We ran RPBE on the (031) facet of Co3C (tricobalt carbide) [Pnma] and found that its energy of oxygen adsorption with the revised Perdew–Burke–Ernzerhof (RPBE) functional is -0.101 eV.
When Pt3Fe13(001) [Amm2] (slab: large) is calculated with RPBE, the energy of oxygen adsorption with the revised Perdew–Burke–Ernzerhof (RPBE) functional is -0.736 eV.